Simulation summary

With DFT (r2SCAN), we obtain for BaVAg6 in P4/nmm a mass per unit volume of 8.00 g/cm³, a formation energy with respect to competing phases of 198 meV per atom, a cohesive energy of 2.92 eV per atom and a density of states at the Fermi energy of 0.46 per eV per atom.
Calculations on V<sub>3</sub>W<sub>5</sub>Cu<sub>2</sub> intermetallic in P4mm with DFT (r2SCAN) yield a mass per unit volume of 14.06 g/cm³, a cohesive energy of 6.08 eV per atom and a density of states at the Fermi energy of 0.637 per eV per atom.
Calculations on Ni2 O6 Si1 Ti1 in Pm with r²SCAN+U yield a mass per unit volume of 4.65 g/cm³ and a formation energy with respect to competing phases of 26 meV per atom.
With DFT (r2SCAN), we obtain for Al3 F7 O1 in R3 a mass per unit volume of 3.42 g/cm³ and a cohesive energy of 5.43 eV per atom.
With DFT (r2SCAN), we obtain for bismuth oxide in R3 a mass per unit volume of 6.85 g/cm³, a formation energy with respect to competing phases of 186 meV per atom and a cohesive energy of 3.69 eV per atom. When Bi2O3 (P21/c) is measured, the cohesive energy is 1735.6 kJ/mol (298 K, standard enthalpy of atomisation). When Bi2O3 (α, P21/c) is measured, the density is 9.2 g/cm³ (directly measured density).
With r²SCAN+U, we obtain for SrMnO2(SO4) in P-1 a mass per unit volume of 4.05 g/cm³ and a formation energy with respect to competing phases of 193 meV per atom.
With BEEF-vdW, we obtain for the copper aluminum telluride CuAl<sub>3</sub>Te<sub>5</sub> in P1 a mass per unit volume of 4.64 g/cm³.
Calculations on CuB2O4 in P-1 with r²SCAN+U yield a mass per unit volume of 4.45 g/cm³ and a formation energy with respect to competing phases of 79 meV per atom. Experiment gives CuB2O4 (I-42d) a density of 3.859 g/cm³ (298 K).
With r²SCAN+rVV10, we obtain for the bismuth iridium selenide Bi<sub>2</sub>IrSe<sub>5</sub> in P-1 a mass per unit volume of 7.75 g/cm³, a formation energy with respect to competing phases of 57 meV per atom and a cohesive energy of 3.65 eV per atom.
With r²SCAN+rVV10, we obtain for Ge1 Mn2 Se6 Ta1 in Pnma a mass per unit volume of 6.16 g/cm³, a formation energy with respect to competing phases of 58 meV per atom, a cohesive energy of 4.24 eV per atom and a density of states at the Fermi energy of 0.10 per eV per atom.
Calculations on FeCo<sub>2</sub>Al<sub>8</sub> intermetallic in Immm with DFT (r2SCAN) yield a mass per unit volume of 4.33 g/cm³, a formation energy with respect to competing phases of 61 meV per atom, a cohesive energy of 4.18 eV per atom and a density of states at the Fermi energy of 0.19 per eV per atom.
Calculations on AgGaAl2 in R-3m with DFT (r2SCAN) yield a mass per unit volume of 5.80 g/cm³, a formation energy with respect to competing phases of 45 meV per atom, a cohesive energy of 3.20 eV per atom and a density of states at the Fermi energy of 0.30 per eV per atom.
Calculations on La2MgNiO5 in P-6m2 with r²SCAN+U yield a mass per unit volume of 4.94 g/cm³ and a formation energy with respect to competing phases of 207 meV per atom.
With DFT (r2SCAN), we obtain for the hafnium vanadium germanide Hf<sub>6</sub>V<sub>2</sub>Ge in P-62m a mass per unit volume of 11.50 g/cm³, a formation energy with respect to competing phases of 133 meV per atom, a cohesive energy of 5.82 eV per atom and a density of states at the Fermi energy of 0.76 per eV per atom.
Calculations on Al3 Ga4 H4 K8 Mn1 O20 in P1 with DFT (r2SCAN) yield a mass per unit volume of 3.09 g/cm³, a formation energy with respect to competing phases of 33 meV per atom and a cohesive energy of 4.48 eV per atom.
Calculations on NiSi2O5 in Pbcn with r²SCAN+U yield a mass per unit volume of 3.45 g/cm³ and a formation energy with respect to competing phases of 39 meV per atom.
With DFT (r2SCAN), we obtain for ScInO3 in R-3 a mass per unit volume of 5.65 g/cm³ and a cohesive energy of 5.81 eV per atom.
With r²SCAN+rVV10, we obtain for the zinc nickel telluride Zn<sub>3</sub>NiTe<sub>5</sub> in P1 a mass per unit volume of 6.17 g/cm³, a formation energy with respect to competing phases of 52 meV per atom, a cohesive energy of 2.88 eV per atom and a density of states at the Fermi energy of 0.20 per eV per atom.
Calculations on the copper zinc oxide Cu<sub>3</sub>ZnO<sub>4</sub> in Pm with DFT (r2SCAN) yield a mass per unit volume of 6.51 g/cm³, a formation energy with respect to competing phases of 72 meV per atom and a cohesive energy of 3.98 eV per atom.
Calculations on the bismuth tin chloride BiSnCl<sub>5</sub> in Pca2<sub>1</sub> with r²SCAN+rVV10 yield a mass per unit volume of 4.52 g/cm³, a formation energy with respect to competing phases of 9 meV per atom and a cohesive energy of 3.01 eV per atom.
With DFT-PBEsol, we obtain for the titanium iron silicide Ti<sub>2</sub>Fe<sub>3</sub>Si in P6<sub>3</sub>/mmc a mass per unit volume of 6.56 g/cm³, a formation energy with respect to competing phases of 65 meV per atom and a density of states at the Fermi energy of 0.67 per eV per atom.
With DFT (r2SCAN), we obtain for As1 C3 Sc5 in Cmcm a mass per unit volume of 4.00 g/cm³, a formation energy with respect to competing phases of 13 meV per atom, a cohesive energy of 5.95 eV per atom and a density of states at the Fermi energy of 0.16 per eV per atom.
With rev-vdW-DF2, we obtain for chalcopyrite magnesium germanium arsenide a mass per unit volume of 4.08 g/cm³ and a formation energy with respect to competing phases of 20 meV per atom.
Calculations on F7 Sb1 Zr1 in Cmme with r²SCAN+rVV10 yield a mass per unit volume of 4.71 g/cm³, a formation energy with respect to competing phases of 69 meV per atom and a cohesive energy of 4.98 eV per atom.
Calculations on C1 Cu2 Se3 in Cmc2<sub>1</sub> with r²SCAN+rVV10 yield a mass per unit volume of 5.66 g/cm³, a formation energy with respect to competing phases of 383 meV per atom, a cohesive energy of 3.77 eV per atom and a density of states at the Fermi energy of 0.11 per eV per atom.
With DFT (r2SCAN), we obtain for Nb9In22Si4 in P4/mbm (no spin) a mass per unit volume of 7.26 g/cm³, a cohesive energy of 3.86 eV per atom and a density of states at the Fermi energy of 0.433 per eV per atom.
With DFT (r2SCAN), we obtain for the strontium yttrium aluminum oxide Sr<sub>2</sub>YAlO<sub>5</sub> in Ima2 a mass per unit volume of 5.06 g/cm³, a formation energy with respect to competing phases of 26 meV per atom and a cohesive energy of 6.19 eV per atom.
With DFT (r2SCAN), we obtain for Ga2 Ge1 Mg1 O6 in R3 a mass per unit volume of 5.76 g/cm³, a formation energy with respect to competing phases of 47 meV per atom and a cohesive energy of 5.00 eV per atom.
With DFT (r2SCAN), we obtain for CsK2LiGe4 in Pnma a mass per unit volume of 3.37 g/cm³, a formation energy with respect to competing phases of -4 meV per atom and a cohesive energy of 2.77 eV per atom.
With r²SCAN+rVV10, we obtain for the silver cobalt indium telluride AgCo<sub>2</sub>InTe<sub>6</sub> in P2<sub>1</sub> a mass per unit volume of 6.82 g/cm³, a formation energy with respect to competing phases of 33 meV per atom, a cohesive energy of 3.29 eV per atom and a density of states at the Fermi energy of 0.17 per eV per atom.
With DFT (r2SCAN), we obtain for Mg<sub>5</sub>Au<sub>4</sub>Al<sub>11</sub> intermetallic in C2/m a mass per unit volume of 5.54 g/cm³, a cohesive energy of 3.39 eV per atom and a density of states at the Fermi energy of 0.21 per eV per atom.
With DFT (r2SCAN), we obtain for Mg2SiO4 in I-42d a mass per unit volume of 3.02 g/cm³, a formation energy with respect to competing phases of 59 meV per atom and a cohesive energy of 5.80 eV per atom. Experimentally, Mg2SiO4 (forsterite, Pnma) has a density of 3.21 g/cm³ (given as specific gravity).